Computed values

| compound | space group | functional | mass density [g/cm3] | energy above the convex hull of competing phases [meV atom⁻¹] | energy of cohesion [eV atom⁻¹] |
|---|---|---|---|---|---|
| MgAl4B2O10 | P2_1/c, no. 14 | r2SCAN | 3.70 | 8 | 6.43 |